PET-MAD-S 1.6 (machine-learned potential) predicts that tetragonal SnPb2SiSb4 (I-4) has a volume of 28.0 Å³ per atom.
r2SCAN gives triclinic Sn2AuCuCa (P-1) an energy of formation of -0.42 eV per atom.